Computed values

tetragonal CoRuSi₄ (P4/mmm, No. 123), at a pressure of 12 GPa / PBEsol / D(E) averaged from about 0.2 eV below to about 0.2 eV above E_F 0.373 states/eV per atom
trigonal titanium disulphide (P3̄m1, No. 164) / LDA / D(E) averaged from about 0.2 eV below to about 0.2 eV above E_F 0.207 states/eV per atom / mean Fermi velocity ⟨v_F⟩ 3.566 10⁵ m/s
ordered W₀.₅Mo₀.₅Se₂, atomically thin sheet / PBE0 / calculated bandgap energy 2.68 eV
orthorhombic Ga₄N₃As (Pmm2, No. 25), sheared by +2.25% between the [010] and [100] axes / PBE / D(E) averaged from about 0.2 eV below to about 0.2 eV above E_F 0.087 states/eV per atom / strain energy E_s 1.134 meV/atom / shear stress 1.135 GPa